formula  space group  system  functional  remark  result
Zr5FeSb3  P63/mcm  Sn substituting for Sb, 1 in 12  r2SCAN meta-GGA  -  density of states within about 0.4 eV of the Fermi level 0.609 states/eV per atom; spin polarisation near the Fermi level 6.20 %; net spin moment of the cell 6.318 μB; largest spin moment on one atom 2.451 μB
monoclinic Sn4PtS10 (tin platinum sulfide)  C2/m  sheet, 2-layer stack  DFT-LDA  -  ionization energy 6.5 eV
triclinic Hg10SSeTe8  P1  -  HSE06 hybrid DFT  -  calculated gap between filled and empty levels 0.047 eV
orthorhombic ordered SrSe0.75Te0.25  Pmmm  -  r2SCAN meta-GGA  -  hole mass (harmonic mean over directions) 0.460 m_e; shear modulus (Hill average) 27.58 GPa; Young's modulus (Hill average) 67.80 GPa; Poisson's ratio (Hill average) 0.229; longitudinal speed of sound in a polycrystal 4.158 km/s; transverse speed of sound in a polycrystal 2.465 km/s
tetragonal Ti4NbRu5 intermetallic  P4/mmm  (110) facet, film thickness 8.7 Å  v2-sregTM  -  density of states within about 0.2 eV of the Fermi level 0.692 states/eV per atom
tetragonal Ba2CaCu2O6Zn(101) surface  P4/mmm  film thickness 7.3 Å  WC  -  work function 3.7 eV
tetragonal YZnIn6 intermetallic  P4/mmm  neutral vacant Y site (Vac_Y), 32-atom host supercell, chemical potentials taken from the elemental phases  DFT-LDA  doubtful: it includes the strain energy of another functional's geometry  defect formation energy 2.4 eV
orthorhombic ordered PtGe0.5Sn0.5  Pmmn  -  r2SCAN meta-GGA  -  volume 19 Å³/atom
hexagonal La2PtSe (lanthanum platinum selenide)  P63/mmc  neutral vacant Se site (Vac_Se), supercell size: 32 atoms  r2SCAN meta-GGA  -  density of states within about 0.4 eV of the Fermi level 0.692 states/eV per atom
orthorhombic Pd3S (palladium sulfide)  Cmcm  (100) facet, film thickness 3.7 Å  HSE06 hybrid DFT  -  density of states within about 0.2 eV of the Fermi level 0.466 states/eV per atom
Rb4KI5  Immm  neutral I vacancy (site 3 of 3), 30-atom cell, from the pure elements  WC  doubtful: it includes the strain energy of another functional's geometry  defect formation energy 4.4 eV
rhombohedral Ge11Si  R3  neutral vacant Ge site (Vac_Ge) (site 3 of 7), supercell size: 48 atoms  r2SCAN meta-GGA  -  mean outward shift of the defect site's first shell of neighbours -0.316 Å; largest shift of a host atom 0.347 Å
cubic palladium triphosphide  Im-3  P-site Se (Se_P), 1 out of 24  HSE06 hybrid DFT  -  density of states within about 0.4 eV of the Fermi level 0.327 states/eV per atom
orthorhombic V3CrAl5 intermetallic  Imm2  -  r2SCAN meta-GGA  doubtful  net moment 0.1 μB/atom
tetragonal YRu4Sn6 intermetallic  I-42m  (001) facet, film thickness 9.8 Å  HSE06 hybrid DFT  doubtful: it includes the strain energy of another functional's geometry  surface energy 1.6 J/m2
hexagonal Hf6MnAs2 (hafnium manganese arsenide)  P-62m  -  MACE-MPA-0 (machine-learned potential)  -  elastic constant C44 91.77 GPa; Poisson's ratio (Hill average) 0.316; longitudinal speed of sound in a polycrystal 4.215 km/s; transverse speed of sound in a polycrystal 2.187 km/s; elastic Debye temperature 273.8 K